Simulation summary

Compound; Symmetry; System; Theory; Result
Lu2Sn2O7; Fd-3m; Lu 4d core level, reference: lutetium, in space group 194; r²SCAN; "core-level shift -0.82 eV; initial-state term of the binding energy shift ΔEB -2.99 eV; final-state contribution to the CLS 2.17 eV"
hcp nickel; -; 300 K; r²SCAN; "3rd-order/2nd-order force ratio in percent for thermal displacements with classical statistics 18; percent of heat-carrying phonon scattering due to four-phonon processes 17; percentage contribution of tunneling to thermal conductivity 0.00"
ScRu6P4; P-6m2; -; r²SCAN; "rms vibrational amplitude of scandium in the c direction at 298 K 0.075 Å; r.m.s. amplitude of thermal vibration of Sc transverse to the c-axis at T = 298 K 0.096 Å; rms vibrational amplitude of ruthenium in the c direction at 298 K 0.060 Å; r.m.s. amplitude of thermal vibration of Ru transverse to the c-axis at T = 298 K 0.061 Å; rms vibrational amplitude of phosphorus in the c direction at 298 K 0.062 Å; r.m.s. amplitude of thermal vibration of P transverse to the c-axis at T = 298 K 0.062 Å"
MgFeRhO4; P4_122; 600 K; r2SCAN+U; "single-grain lattice thermal conductivity κl (a axis, 100 nm grain) 7.3 W/mK; lattice thermal conductivity along the b axis within a single 100 nm grain 7.3 W/mK; κL along c in a single 100 nm grain 8.2 W/mK"
Sr6Se5S; C2/m; S 2p photoelectron line, reference: 2H-TaS2, in space group 194; r²SCAN; "core-level-to-VBM binding energy difference 159.98 eV; core-level shift -0.83 eV; initial-state term of the binding energy shift ΔEB -1.77 eV; final-state contribution to the CLS 0.94 eV"
Ag2MgSnSe4; I-42m; electrons; HSE06+SOC; maximum PF/τ at 900 K with a Seebeck coefficient of at least 100 μV/K in magnitude 7.2 ×10¹⁰ W/(m K² s)
In3AsSe2S; Pmn21; -; r2SCAN and r2SCAN+rVV10; frequency of the highest polar LO mode 320 cm^-1
calcium titanium oxide (CaTiO3); Imma; positive charge carriers (holes); r2SCAN+SOC; "thermopower at 600 K for a doping level of 1e+18 cm⁻³ 746 uV/K; thermopower at 600 K for a doping level of 1e+19 cm⁻³ 548 uV/K; thermopower at 600 K for a doping level of 1e+20 cm⁻³ 352 uV/K; thermopower at 600 K for a doping level of 1e+21 cm⁻³ 175 uV/K"